r²SCAN+rVV10 gives NbAs (001) (I4_1md)/PtP2 (100) (Pa-3) an interfacial dipole shift of -0.85 eV. r2SCAN predicts that SrHgBe2F8 (C2/m, monoclinic) has a principal EFG component V_zz at the Hg site of -20.1 ×10²¹ V/m² and an EFG asymmetry parameter η at the Hg site of 0.66. r2SCAN predicts that Cu2HgSiSe3S (Cm, monoclinic) has a one-dimensional r.m.s. amplitude of vibration of copper atoms at 0 K of 0.055 Å, a one-dimensional r.m.s. amplitude of vibration of mercury atoms at 0 K of 0.044 Å, a one-dimensional r.m.s. amplitude of vibration of silicon atoms at 0 K of 0.048 Å, a one-dimensional r.m.s. amplitude of vibration of selenium atoms at 0 K of 0.043 Å and a one-dimensional r.m.s. amplitude of vibration of sulfur atoms at 0 K of 0.051 Å. r2SCAN gives Ba8PdP2 (C2/m, monoclinic) an E_form of -0.6 eV/atom. r²SCAN+rVV10 shifted to the HSE06 gap gives AgIBr (P-1, triclinic) a 589 nm absorption coefficient due to k-conserving transitions of 13 per μm. r2SCAN predicts that Ba12Ag6Ga (Im-3, cubic) has a net spin moment of 0.0 μ_B/atom. r²SCAN+rVV10 with HSE06 band edges gives a Sb-on-Al antisite defect in ordered Ga0.5Al0.5Sb (P-4m2, tetragonal) (under the most favorable growth conditions for the defect) (remark: further charges may be stable) an energy of defect formation with the Fermi level at the gap centre of 1.40 eV. r2SCAN predicts that Ti5Zn (Cmmm, orthorhombic) has an electron population outside the atomic regions per formula unit of 0.48. GW (G0W0@HSE06) predicts that MgZrNi2Bi2 (I-42d, tetragonal) has a computed minimum vertical gap between the valence and conduction bands of 0.46 eV, a quasiparticle renormalization factor Z at the VBM of 0.76, a QP weight at the CBM of 0.74, a computed E_g^SOC of 0.47 eV and a computed direct gap E_g,dir with spin-orbit coupling included of 0.47 eV. HSE06+SOC predicts that holes in C4H14Li2O12P4 (C2/c) has a maximum power factor per unit relaxation time (PF/τ) at 300 K of 12 ×10¹⁰ W/(m K² s), a maximum power factor per unit relaxation time (PF/τ) at 600 K of 13 ×10¹⁰ W/(m K² s) and a maximum power factor per unit relaxation time (PF/τ) at 900 K of 13 ×10¹⁰ W/(m K² s). r²SCAN+rVV10 gives Mg2SnBi (P4/mmm, tetragonal) a T_vis of a 10 nm film of 33 %. r²SCAN+rVV10 gives K3Na2AuP2 (P63/mmc) a magnitude of the Au quadrupole coupling constant of 894 MHz and a highest-frequency Au NQR line of 447 MHz. r2SCAN predicts that Sc4FeIn (C2/c, monoclinic) has a mean spins by Hirshfeld partitioning (Fe) of 1.71 μB. r²SCAN+rVV10 predicts that BAs (111)B (F-43m)/NaErS2 (0001) (R-3m) has an interfacial dipole shift of 2.28 eV. r²SCAN+SOC gives hole-type charge carriers in MoNiP8 (P-31c, trigonal) (remark: The undoped crystal's own electrons and holes change the coefficient by 10 μV/K or more up to 10²¹ per cm³ at 300 K, up to 10²¹ at 600 K and up to 10²¹ at 900 K, and the second set's often at heavier doping and lower temperature too. Those values hang on the overlap, and on giving electrons and holes the same relaxation time. r2SCAN can close a real gap) a Seebeck coefficient α for a doping density of 1e+18/cm³ at 900 K of 13 μV K⁻¹, a Seebeck coefficient α for a doping density of 1e+19/cm³ at 900 K of 13 μV K⁻¹ and a Seebeck coefficient α for a doping density of 1e+20/cm³ at 900 K of 18 μV K⁻¹. r2SCAN gives the 197Au Mössbauer spectrum of K2AuOH (P21/m) an Au Mössbauer ΔE_Q of -0.62 mm/s, a principal EFG component V_zz at the Au site of -5.65 ×10²¹ V/m² and an EFG asymmetry parameter η at the Au site of 0.51. r2SCAN gives CuAl3As2Se2 (P-4m2) a polaron mass for holes of 0.99 mₑ. r²SCAN+rVV10 predicts that the 193Ir Mössbauer spectrum of KIrCl4 (C2/c) has an Ir Mössbauer ΔE_Q of 1.51 mm/s, a principal EFG component V_zz at the Ir site of 9.78 ×10²¹ V/m² and an EFG asymmetry parameter η at the Ir site of 0.06. r2SCAN predicts that the 197Au Mössbauer parameters of Cu4Au4Ge (I4/mmm, tetragonal) has an Au Mössbauer ΔE_Q of 0.60 mm/s, a principal EFG component V_zz at the Au site of 5.66 ×10²¹ V/m² and an EFG asymmetry parameter η at the Au site of 0.06. r²SCAN with HSE06 band edges predicts that C replacing Zr in monoclinic ZrO2 (under the most favorable growth conditions for the defect) (remark: further charges may be stable) has an energy of defect formation with the Fermi level at the gap centre of 1.92 eV. r²SCAN+SOC predicts that Fe4Pd15Bi (P4/mmm, tetragonal) has an orbital moment of Bi for c-axis magnetisation of -0.010 μ_B and a m_L(Bi) with spins along the a direction of 0.003 μ_B. r²SCAN+SOC gives SrCaMnTe3 (Cmcm, orthorhombic) an orbital magnetic moment of manganese with spins along [1 −0.01 0] of 0.037 μ_B and an orbital magnetic moment of manganese with spins along [0.06 1 0] of 0.032 μ_B. r2SCAN predicts that Cu3Ag2Au2 (C2/m, monoclinic) has a principal EFG component V_zz at the Au site of 1.99 ×10²¹ V/m², an EFG asymmetry parameter η at the Au site of 0.12, a magnitude of the Au quadrupole coupling constant of 26.4 MHz and a highest-frequency Au NQR line of 13.2 MHz. r2SCAN gives Zn4P6ON12 (I-43m, cubic) (at T = 600 K) a frequency at 50% cumulative lattice thermal conductivity for 100 nm grains of 90 1/cm and a frequency at 90% cumulative lattice thermal conductivity for 100 nm grains of 478 1/cm. r2SCAN gives LaPdAu (Cmcm, orthorhombic) a principal EFG component V_zz at the Au site of -13.9 ×10²¹ V/m², an EFG asymmetry parameter η at the Au site of 0.12, a magnitude of the Au quadrupole coupling constant of 184 MHz and a highest-frequency Au NQR line of 92.0 MHz. r2SCAN predicts that Ti2Fe2IrPdAl2 (P-4m2, tetragonal) has a principal EFG component V_zz at the Ir site of -2.34 ×10²¹ V/m² and an EFG asymmetry parameter η at the Ir site of 0.37. r²SCAN+SOC predicts that MgCo3Ru3P4 (P-6m2, hexagonal) has a MCA constant of -0.10 MJ/m³ and an E_MCA of -0.030 meV per magnetic atom. r²SCAN with HSE06 band edges predicts that the Ba self-interstitial in orthorhombic BaTiO3 (under the most favorable growth conditions for the defect) (remark: By its imaginary polar vibration the perfect crystal would distort at 0 K, and these numbers are for the undistorted form) has an energy of formation for net charge +2 with the electron chemical potential at the VBM of 1.98 eV and an energy of formation for net charge +1 with the electron chemical potential at the VBM of 5.47 eV. r²SCAN+rVV10 predicts that ZnGeP2 (101) (I-42d)/CuGaSe2 (101) (I-42d), fit 2 has a potential step due to the interface dipole of -0.08 eV. r²SCAN with HSE06 band edges gives La replacing Ba in ordered Ba0.5Ca0.5O (Pnma, orthorhombic) (under the most favorable growth conditions for the defect) (remark: further charges may be stable) an energy of formation for net charge +1 with the electron chemical potential at the VBM of -2.99 eV. r2SCAN gives the 193Ir Mössbauer spectrum of MgFeIr4Ga2 (P4/mmm) an Ir Mössbauer ΔE_Q of -0.17 mm/s, a principal EFG component V_zz at the Ir site of -1.05 ×10²¹ V/m² and an EFG asymmetry parameter η at the Ir site of 0.65. r²SCAN with HSE06 band edges predicts that K replacing Ba in BaSiN2 (Cmce, orthorhombic) (under the most favorable growth conditions for the defect) (remark: further charges may be stable) has an energy of defect formation with the Fermi level at the gap centre of -0.16 eV.